First-principles data

compound, space group, system, theory, remark, result
diffusion of the pair of substitutional S and a vacancy on Si sites along the coincidence interface of tetragonal MoSi2(110) with N-terminated WC-type TaN(0001), -, "4:9 heterointerface supercell, azimuthal angle 0.1°, misfit strain of 2.8% and 2.5% accommodated in TaN", GGA-PBEsol, the same calculation in r2SCAN missed its lab check; an idealized interface, "migration energy along [1̄11] 2.20 eV; Ea for in-plane migration perpendicular to [1̄11] 2.20 eV; lowest activation energy for migration along the boundary minus that in the bulk 1.08 eV; migration barrier in the easiest direction minus the bulk's, plus the segregation energy -0.11 eV"
a layer of atomic O on the Ru(0001) surface, -, 10.5 O atoms/nm², BEEF-vdW on rescaled rev-vdW-DF2 geometries, the same calculation in rev-vdW-DF2 missed its lab check on pure metals, "average adsorption energy per O atom relative to H₂O(g) − H₂(g), negative if exothermic 0.01 eV"
clean platinum (111) surface, -, "reaction N2H4 → NH2* + NH2* (dissociative adsorption), 1.07 nm² surface cell", RPBE//r²SCAN+rVV10, r2SCAN+rVV10 missed its lab check on barriers; a structure isn't fully relaxed; its electronic state is in doubt, activation energy with respect to the adsorbed reactant 0.86 eV; saddle-point energy relative to the separated reactants 0.12 eV; backward reaction barrier 0.36 eV
non-crystalline Al₂O₃ layer over a non-crystalline InGaZnO₄ underlayer, -, Al atom (bonded to 4 O at 1.76 to 1.83 Å; 2.7 Å from the defect's centre; 1.7 Å into the amorphous Al2O3 from the interface) at an O vacancy with added N (charge +4; spin moment 1 μB; 0.4 Å into the amorphous Al2O3 from the interface) in a stack, r²SCAN ΔSCF on HSE06 geometries, atoms' shifts narrowly missed their lab check; one small model of the interface; the mean of any spin-split line; includes a wider rearrangement of the stack; an unsure alignment; atoms move off their sites; the passivant doesn't stay bonded at the defect; the frozen core made Al's shifts 12% off in test molecules, core-level shift (CLS) of Al 2p from its mean binding energy inside the pristine (defect-free) amorphous Al₂O₃ 1.76 eV
aluminum nitride, "P6₃mc, No. 186", "Sc on Al's site at the threading screw (c-type) dislocation, [0001] Burgers vector, [0001] line, energetically preferred core among those found, defect–defect distance along the line 10.0 Å", HSE06 on r²SCAN geometries, the same calculation in r2SCAN missed its lab check in Si, "defect–dislocation binding energy at EF = EV + 1.8 eV, positive for attraction 2.48 eV; defect–dislocation binding energy at EF = EV + 3.94 eV, positive for attraction 2.88 eV"
RuAl, Pm-3m, "Bi migration by the vacancy mechanism, on Ru's site, paired with a vacancy of Ru", PBEsol on r²SCAN geometries, not checked against measurements; may not be converged with the cell's size, binding energy of the solute–vacancy pair (positive values mean binding) 0.29 eV
reaction chd* → cyclo[CH2CHCHCHCHCH]* + H* on Mo(110) precovered with 2.3 (Cp) per nm², -, "1.75 nm² cell, chd: 1,3-cyclohexadiene", harmonic transition-state theory on r²SCAN+rVV10//rev-vdW-DF2, "the same calculation in rev-vdW-DF2 missed its lab check on clean surfaces' barriers; any barrier to entering the layer is left out; may be too fast, as any rise to the separated fragments isn't counted", "log10 of the reactive sticking coefficient at 300 °C, neglecting site blocking by the layer 0.0"
OH-terminated α-cristobalite SiO₂(101) with 4.9 single Si-OH groups per nm², -, "band of the Si-O stretch of OH bonded to Si (one mode per cell) at the reacting site after the step La-O-H* + Hf(NMe2)4 → La-O-Hf(NMe2)3* + HNMe2 (earlier: LaCp3 binds at O-H and loses Cp as CpH, then H2O replaces the grafted group's Cp with OH, releasing CpH (twice)), cell area 1.6 nm²", r²SCAN+rVV10, "not checked against measurements; other bonds also changed, which the equation doesn't show; the product may have lower forms", absolute IR intensity A per cell (E-field perpendicular to the surface) 77 km/mol